Calculated properties

[HSE06] LaBa₂O₃, (001)-oriented slab, about 12 Å thick (on the ordered crystal's own axes), with Sr for the outermost Ba: density of states within about 0.2 eV of the Fermi energy = 0.273 states/eV per atom
[r2SCAN+rVV10] Si₂CGe in Cm: density of states within about 0.2 eV of the Fermi energy = 0.069 states/eV per atom
[HSE06] La3Pd3Ge in Imm2: density of states within about 0.2 eV of the Fermi energy = 0.454 states/eV per atom
[r2SCAN+rVV10] MgTi2Mo in P4/mmm: density of states within about 0.2 eV of the Fermi energy = 0.958 states/eV per atom, average Fermi velocity = 2.693 10⁵ m/s
[r2SCAN+rVV10+SOC] HfPdSi2 in Pmc21: density of states within about 0.2 eV of the Fermi energy = 0.466 states/eV per atom
[r²SCAN] Mo₂WTaC₄(112̄0) slab in P3m1, 7.3 Å film: density of states within about 0.2 eV of the Fermi energy = 0.533 states/eV per atom
[PBEsol] CaZn2GaAl in Imm2, (100) surface, 12.2 Å film (remark: doubtful): density of states within about 0.2 eV of the Fermi energy = 0.424 states/eV per atom
[r2SCAN+SOC] Zr2Mo3Si4 in P21/c, (010) surface, 10.1 Å film: density of states within about 0.2 eV of the Fermi energy = 0.535 states/eV per atom
[LDA] TiV3 in Cmcm, (110) surface, 9.9 Å film: density of states within about 0.2 eV of the Fermi energy = 1.514 states/eV per atom
[PBEsol] IrYSi₃(100) slab in I4mm, 6.2 Å film: density of states within about 0.2 eV of the Fermi energy = 0.409 states/eV per atom
[HSE06] CuTaTi(100) slab in P4/nmm, 4.8 Å film: density of states within about 0.2 eV of the Fermi energy = 0.650 states/eV per atom
[PBEsol] CuAl4 in R-3m, (10-11) surface, 7.3 Å film (remark: doubtful): density of states within about 0.2 eV of the Fermi energy = 0.339 states/eV per atom
[r2SCAN+SOC] PtMg₄Si₂ in R3̄m: density of states within about 0.2 eV of the Fermi energy = 0.363 states/eV per atom
[HISS] Rh₄VMg₃(101̄0) slab in R3̄m, 3.7 Å film: density of states within about 0.2 eV of the Fermi energy = 0.434 states/eV per atom
[PBEsol] Al₈Ir₂V(001) slab in Immm, 5.5 Å film: density of states within about 0.2 eV of the Fermi energy = 0.663 states/eV per atom
[HSE06] Hf2Mn3Ga in P63/mmc, (10-10) surface, 8.5 Å film: density of states within about 0.2 eV of the Fermi energy = 0.459 states/eV per atom, spin polarization near E_F = -14.50 %, largest on-site spin moment = 4.321 Bohr magnetons
[PBEsol] HfTi2MoN4 in P-3m1, (11-20) surface, 7.3 Å film: density of states within about 0.2 eV of the Fermi energy = 0.511 states/eV per atom
[MS-PBEl] Y₃PS₂(112̄0) slab in P3̄m1, 7.8 Å film: density of states within about 0.2 eV of the Fermi energy = 0.493 states/eV per atom
[LDA] Ga₂Rh₂Ge(101̄0) slab in P3̄m1, 14.3 Å film: density of states within about 0.2 eV of the Fermi energy = 0.537 states/eV per atom
[r²SCAN] GdPtP, (11-20) film, about 10 Å thick, with La for the outermost Gd: density of states within about 0.2 eV of the Fermi energy = 0.275 states/eV per atom, spin polarization near E_F = 9.32 %, largest on-site spin moment = 7.097 Bohr magnetons
[PBEsol] MoTi₄Zr₂N₇(100) slab in C2/m, 9.6 Å film: density of states within about 0.2 eV of the Fermi energy = 0.494 states/eV per atom
[HSE06] InCu₂Mg, (110)-oriented slab, about 11 Å thick: density of states within about 0.2 eV of the Fermi energy = 0.254 states/eV per atom
[r²SCAN] Ga₃MnCa₃Ge₂(101̄0) slab in P6̄2m, 18.1 Å film: density of states within about 0.2 eV of the Fermi energy = 0.352 states/eV per atom, spin polarization near E_F = -24.12 %, largest on-site spin moment = 4.029 Bohr magnetons
[LDA] TiMoN2 in P-3m1: density of states within about 0.2 eV of the Fermi energy = 0.319 states/eV per atom, average Fermi velocity = 3.279 10⁵ m/s
[LDA] Ir₅Fe(010) slab in Cm, 5.4 Å film: density of states within about 0.2 eV of the Fermi energy = 1.504 states/eV per atom, spin polarization near E_F = 2.09 %, largest on-site spin moment = 2.915 Bohr magnetons
[HSE12] InHf₅(101̄0) slab in P6̄2m, 18.8 Å film: density of states within about 0.2 eV of the Fermi energy = 0.473 states/eV per atom
[optB88-vdW] Ga₃IrCa(100) slab in I4mm, 8.4 Å film: density of states within about 0.2 eV of the Fermi energy = 0.547 states/eV per atom
[AM05] Pt₂LaSrAs₂(112̄0) slab in P3̄m1, 8.6 Å film: density of states within about 0.2 eV of the Fermi energy = 0.797 states/eV per atom
[r2SCAN+rVV10] FeHfGe(001) slab in P4/nmm, 18.7 Å film: density of states within about 0.2 eV of the Fermi energy = 0.430 states/eV per atom
[PBEsol] IrLa(101̄0) slab in P6₃/mmc, 3.8 Å film: density of states within about 0.2 eV of the Fermi energy = 0.849 states/eV per atom
[HSE06] NiCo₂Fe₂(112̄0) slab in R3m, 6.2 Å film: density of states within about 0.2 eV of the Fermi energy = 0.229 states/eV per atom, spin polarization near E_F = -13.37 %, largest on-site spin moment = 3.322 Bohr magnetons
[SCAN+rVV10] Sr2CaAg6 in P6/mmm, (10-10) surface, 14.1 Å film: density of states within about 0.2 eV of the Fermi energy = 0.330 states/eV per atom